At the r2SCAN level, an O atom (bonded to 2 In and 1 Zn; 3.94 Å from the defect) at interstitial H (charge +1; as a hydroxyl; nearest metals Zn at 2.5 Å, Ga at 2.7 Å, In at 2.8 Å, Zn at 2.9 Å and Zn at 3.0 Å) in amorphous InGaZnO4 of low density (5.53 g/cm³) (remark: not checked against measurements; a learned potential made the glass; without the cell's charged background, about 0.2 eV higher per unit of positive charge; with the core hole its sign may differ) shows an initial-state O 1s binding-energy shift (relative to its element's mean in the defect-free film) of 0.00 eV and an initial-state O 1s binding-energy shift (relative to the same atom without the defect) of 0.17 eV.
According to r²SCAN+rVV10, one H2 molecule in MgSiO3 (amorphous) (at one cell's lowest site, centred 2.45 Å from the nearest atom of the undisturbed glass, closest contact H to Mg 2.43 Å) (remark: not checked against measurements; a learned potential made the glass) has a solution energy (from the free gas, negative if bound) of -0.14 eV and a zero-point correction to the solution energy of 0.12 eV.
At the r²SCAN+rVV10 level, the reaction MoCl5 → MoCl4* + Cl* at a full inhibitor layer of 2,2,6,6-tetramethyl-3,5-heptanedione (enol) (bound by Hthd → C11H19O2* + ½ H2; 1.3 per nm²) on clean (110) facet of W (1.48 nm² cell) (remark: not checked against measurements; from a constrained structure, not a true saddle) shows a transition-state energy (relative to the separated reactants) of -4.11 eV and a shift of the transition-state energy by the inhibitor (inhibited less uninhibited surface, each at its best site) of 2.65 eV.
At the PBE0-D3(BJ)//ωB97X-D3(BJ) level, the gas-phase DEA channel BCl3(PH3) + e⁻ → BCl3⁻ + PH3 (remark: not checked against measurements) shows a thermochemical threshold energy at 0 K of -0.25 eV.
According to r²SCAN+rVV10, one H2O molecule in borophosphosilicate glass with three B and two P to 14 Si (modelled as Si28B6P4O75) (at one cell's bottleneck, in a ring of 8 Si, 2 B, 1 P and 11 O atoms, centred 2.04 Å from the nearest atom of the undisturbed glass, closest contact H to O 1.58 Å, at the transition state) (remark: the glass is a bond-switching model; a lower path may be missing) has a harmonic wavenumber of the guest with the glass held still (7th highest mode) of 380 cm-1 and a harmonic wavenumber of the guest with the glass held still (8th highest mode) of 310 cm-1.
According to PBEsol at r²SCAN's lattice, C_i in monoclinic hafnium dioxide (space group P21/c) (charge +2, C1 symmetry, local vibrational mode: the 2nd highest of 3, an asymmetric O-C-O stretch) (remark: its lab check passed, but had no case like this) has a harmonic wavenumber of 1153 cm-1.
At the HSE06 level, In-doped wurtzite GaN with In on 41.7% of cation sites (stress-free, one quasi-random Ga28In20N48 cell, single domain) (remark: not checked against measurements) shows a piezoelectric constant e33 of 0.95 C/m², a piezoelectric constant e31 of -0.48 C/m², a piezoelectric constant e15 of -0.34 C/m² and a piezoelectric constant e31,f of a clamped film of -0.77 C/m².
According to r²SCAN+rVV10, one triplet O2 molecule in amorphous carbon-doped silicon oxide (SiCOH) with a methyl/Si molar ratio of one third (represented by Si30C10O55H30) (at one cell's bottleneck, centred 1.77 Å from the nearest atom of the undisturbed glass, closest contact O to H 2.37 Å) (remark: not checked against measurements; the glass is a bond-switching model; the search can miss sites where the gas takes an electron or reacts) has a barrier to permeation (highest point of the easiest path through the glass, relative to the free gas) of 0.20 eV, a barrier to diffusion (highest point of the easiest path through the glass, relative to the lowest site) of 0.45 eV and a zero-point correction to the barrier to permeation of 0.04 eV.
At the LC-ωPBE-D3(BJ)/SMD//B3LYP-D4 level, the aqueous cleavage of the Si-C bond of Si(CH2SiH3)(OH)2-CH2SiH3 (a cluster model of SiC or SiCO) by water (helped by H2PO4⁻) (3 further explicit waters, etchant at 1 mol/L, an alternative to the lowest path found, direct path with no adduct) (remark: this method missed its lab check) shows a Gibbs energy barrier at 25 °C (largest rise from the reactants or any minimum reached first) of 157.1 kJ/mol.
According to r²SCAN+rVV10 with PBEsol's Born charges and ε∞, perovskite-type BaTiO3 in which zirconium replaces 4 of the titanium atoms in 8 formula units (one quasi-random cell, stress-free, space group Cc, pseudocubic axes a ≤ b ≤ c, single domain at 0 K and fixed strain) (remark: this method missed its lab check; the cell is polar, so this may be a frozen ferroelectric's response) has a mean static permittivity of 69.6, a static permittivity along a of 64.2, a static permittivity along b of 72.4 and a static permittivity along c of 72.4.
At the r2SCAN level, interstitial carbon at the commensurate interface between Al3Sc(111) and the nitrogen-terminated TiN(111) surface (one solute atom per 0.87 nm², matched at 1:4 surface cells, rotated by 0°, TiN strained by -3.4% and -3.4%) (remark: not checked against measurements; an idealized interface, with no sites tried inside the TiN) shows a segregation energy from an interstitial site in bulk Al3Sc (negative if bound) (most stable site) of 0.09 eV.
At the r²SCAN-D4//PBE0-D3(BJ) level, the gas-phase reaction Al(CH3CH(CH3)O)(N(CH3)2)2 → Al(CH3CH(CH2)O)(N(CH3)2) + HN(CH3)2 (remark: the same calculation in ωB97M-V missed its lab check on main-group barriers; the saddle lies below the separated products) shows an activation enthalpy at 298 K (one step) of 145.5 kJ/mol.
At the rev-vdW-DF2 level, SiF3N(CH3)2 adsorbed on Si/Ti-terminated C54-TiSi2(131) (axes a < b < c) shows a zero-point energy change on adsorption of 0.03 eV, a net Bader charge on the adsorbate of -0.10 e, a work function change on adsorption (one adsorbate per 1.11 nm²) of -0.51 eV and a highest harmonic wavenumber of the adsorbate of 3031 cm-1.
At the HSE06 on r²SCAN geometries level, a Ga atom (bonded to 5 O; to 4 O without the defect; 2.91 Å from the defect) at interstitial H (charge -1; as a hydroxyl; nearest metals Ga at 2.4 Å, Zn at 2.4 Å, Ga at 2.7 Å, Ga at 2.9 Å and Ga at 2.9 Å) in a-GaZnO (Ga:Zn = 2:1) (remark: such values missed their lab check; a learned potential made the glass; metals trap two of the electrons, and in HSE06 such forms are almost never as stable as charge +1; includes a lasting rearrangement of the glass) shows a quadrupole coupling C_Q of ⁷¹Ga of 16.5 MHz.
At the r²SCAN+rVV10 level, one Fe atom on free-standing monolayer InSe with one Se vacancy in the upper face (at the transition state for passing through) shows a height above the sheet's mid-plane of -1.47 Å, a Bader charge of Fe of 0.48 e, a Hirshfeld moment of Fe of 2.67 μB, a net spin moment of 2 μB, a shortest Fe-Se distance of 2.46 Å and a shortest Fe-In distance of 2.56 Å.
According to r2SCAN, Sn impurity at the Sigma 11 (113) symmetric tilt boundary about [1-10] in fcc Rh (one solute atom per 0.84 nm²) (remark: only its sign was checked against measurements) has a Rice-Wang change in the work of separation per solute atom (negative if embrittling) (solute left where the cleavage finds it) of -1.33 eV and a change in the work of separation per area (solute left where the cleavage finds it) of -0.25 J/m².
At the B3LYP-D4/C-PCM level, the aqueous cleavage of the Y-O bond of Y(OH)2(H2O)-OY(OH)2(H2O) (a cluster model of Y2O3) by HF2⁻ (3 further explicit waters, etchant at 1 mol/L, a path on which the metal first binds the new group) (remark: this method missed its lab check; the metal has fewer neighbors than in many solids, so may react far more easily than its film; the metal may hold too few waters; ωB97M-V's barriers on metals are below measured ones; forms with a further bridge, which can be much lower, were left out) shows a Gibbs energy rise at 25 °C (between the two points that set ωB97M-V's barrier) of 43.6 kJ/mol.
According to PBE0-D3(BJ)//ωB97X-D3(BJ), the gas-phase dissociative electron attachment e⁻ + SiCl2(OEt) → SiCl(OEt) + Cl⁻ (remark: not checked against measurements) has a thermochemical threshold energy at 0 K of -0.67 eV.
At the r²SCAN-D4//ωB97X-D3(BJ) level, the process GeH2(GeH3)(g) + e⁻ → GeH(GeH3)(g) + H⁺(g) + 2e⁻ (remark: not checked against measurements) shows a thermochemical threshold energy at 0 K of 16.25 eV.
According to a collision-limit estimate on CCSD(T)//PBE0-D3(BJ), the gas-phase reaction GeH3(OEt) → GeH2(OEt) + H (remark: not checked against measurements) has a log10 of an upper bound on the high-pressure rate constant in s⁻¹ (200 °C) of -21.9, a log10 of an upper bound on the high-pressure rate constant in s⁻¹ (300 °C) of -15.1 and a log10 of an upper bound on the high-pressure rate constant in s⁻¹ (400 °C) of -10.3.
According to rev-vdW-DF2, Cu(111) with adsorbed CH3N(CH2)CHC(CH2)O has a shortest bond from adsorbate C to surface Cu of 2.08 Å, a shortest bond from adsorbate O to surface Cu of 2.02 Å, a longest C-C bond length within the adsorbate of 1.46 Å, a C-O bond length within the adsorbate of 1.30 Å and a longest C-N bond length within the adsorbate of 1.45 Å.
At the rev-vdW-DF2 level, W/1H-TaS2 monolayer with one upper-face S monovacancy (one W atom, no substrate) (where it lands from above, in a periodic sheet of 47 atoms) shows a work function (on the atom's side) of 5.70 eV.
According to rev-vdW-DF2, the reaction IrCp(CO)2* + H* → Ir(CO)2* + CpH* on Ir(111) (remark: this method missed its lab check; the saddle is only one stage's, and another may be higher; a lower path, on which other bonds change too, may exist; DFT didn't follow the whole path) has an activation barrier from the separately adsorbed reactants of 1.23 eV.
At the DD-RSH-CAM level, Ir_Ti in rutile (titania) shows a distance from the Ir atom to its nearest neighbour, O (charge 0) of 1.96 Å, a displacement of the Ir atom from the lattice site (charge 0) of 0.01 Å, a distance from the Ir atom to its nearest neighbour, O (charge -1) of 2.03 Å and a displacement of the Ir atom from the lattice site (charge -1) of 0.01 Å.
At the LAK on r²SCAN geometries level, a Zn atom (neighbours O at 1.88, 1.99, 2.02 and 2.13 Å; nearest metal Zn at 2.79 Å; 4.58 Å from the defect) at an O vacancy (charge +1; the missing O was bonded to 2 In and 1 Zn; nearest metals In at 2.0 Å, Zn at 2.1 Å, In at 2.2 Å, Ga at 3.5 Å and In at 3.5 Å) in amorphous mixed oxide of indium, gallium and zinc in the atomic proportions 4:2:3 (remark: not checked against measurements; a learned potential made the glass; it may ionize in a larger cell; the isotropic part lacks core polarization; this form is never the stable one in HSE06) shows an isotropic ⁶⁷Zn hyperfine coupling of 25.4 MHz, a principal ⁶⁷Zn hyperfine value (smallest in size) of 24.4 MHz, a principal ⁶⁷Zn hyperfine value (middle in size) of 24.6 MHz and a principal ⁶⁷Zn hyperfine value (largest in size) of 27.4 MHz.
According to r2SCAN, a Ga atom (bonded to 4 O; 2.17 Å from the defect) at an O vacancy holding one H (charge +1; as H on metal; the missing O was bonded to 1 In and 2 Ga; nearest metals Ga at 1.8 Å, Ga at 2.2 Å, In at 2.3 Å, In at 3.2 Å and Ga at 3.2 Å) in a-InGaO (In:Ga = 3:1) (remark: not checked against measurements; a learned potential made the glass; without the cell's charged background, about 0.2 eV higher per unit of positive charge; with the core hole its sign may differ) has an initial-state Ga 1s binding-energy shift (relative to its element's mean in the defect-free film) of 0.78 eV and an initial-state Ga 1s binding-energy shift (relative to the same atom without the defect) of 0.46 eV.
At the r²SCAN+rVV10 level, RuO4 adsorbed on a full inhibitor layer of octylphosphonic acid (bound by OctPO3H2 + NH2* → PC8H18O3* + NH3; 4.3 per nm²) on amorphous Si3N4 with 4.3 NH2 and 4.3 NH per nm² (1.16 nm² cell) (remark: not checked against measurements; one patch of a glass that a learned potential made; the slab has a lower form) shows a molecular adsorption energy (negative if bound) of -0.47 eV.
According to HSE06, N_i in zincblende Si0.5Ge0.5 (space group F-43m) (an ordered alloy, in the lowest form on its migration path) (remark: not checked against measurements) has a relaxation volume (charge -1, Fermi level at the valence band top) of 6.9 Å³ and a relaxation volume (charge -1, Fermi level at the conduction band bottom) of 9.7 Å³.
According to r²SCAN+rVV10, the etch step (*O)3Si(OH) + HCl(g) → (*O)2SiCl(OH) + *OH (HCl breaking the Si-O back bond) on amorphous SiO2 surface with 4.1 OH nm⁻² (at a site where one Si atom starts bonded to O at 1.60, O at 1.63, O at 1.64, O at 1.64 Å, 1.45 nm² cell) (remark: one patch of a glass that a learned potential made; one site of one small amorphous model; the surface is metastable, as it has a lower form) has a Bader charge of the reacting Si atom at the transition state of 3.29 e, a Bader charge of the reacting O atom at the transition state of -1.58 e, a Bader charge of the reacting Cl atom at the transition state of -0.71 e and a Bader charge of the reacting H atom at the transition state of 0.65 e.
At the rev-vdW-DF2 level, MoO2(C2H5)Cl(ads) → MoO2(C2H4)Cl(ads) + H(ads) on the Mo(110) surface shows a C-H distance in the transition state (breaking bond) of 1.48 Å, a magnitude of the transition state's imaginary frequency (rigid slab) of 745 cm-1, a net Bader charge on the adsorbate in the transition state of -2.53 e and a zero-point correction to the forward barrier of -0.12 eV.
According to LAK on r²SCAN geometries, a Zn atom (bonded to 4 O; 3.65 Å from the defect) at an O vacancy (charge 0; the missing O was bonded to 1 In and 4 Zn; nearest metals Zn at 1.7 Å, Zn at 1.7 Å, In at 2.3 Å, Zn at 2.3 Å and Zn at 2.4 Å) in a-InZnO (In:Zn = 1:5) (remark: such values missed their lab check; a learned potential made the glass; it may ionize in a larger cell) has a quadrupole coupling C_Q of ⁶⁷Zn of -20.1 MHz.
At the RPBE ΔSCF on r²SCAN+rVV10 geometries level, a C atom (in C14H17Ru; bonded to 3 H and C; one of 2 alike) of reacted Ru(EtCp)2 (split into C14H17Ru (on Al and Ru) and H (on Ru)) on pristine RuAl (110) facet (coverage 1.00 per nm²) (remark: not checked against measurements; other products may be lower; the hole is probably overscreened in this small cell) shows a core-level C 1s binding-energy shift (relative to C bonded to 3 H and C in gaseous Ru(EtCp)2, after adding the adsorbate-free surface's work function) of -0.46 eV.